| Formula | Space group | Case | Functional | Remark | Surface energy [J/m2] |
|---|---|---|---|---|---|
| TiVWMn | F4̄3m | (110)-oriented surface, 4.2 Å film | DFT-r2SCAN | - | 2.70 |
| Ag₃GeS₄ | Pmn2₁ | (110)-oriented surface, 10.2 Å film | GAM | doubtful: it includes the strain energy of another functional's geometry | 0.17 |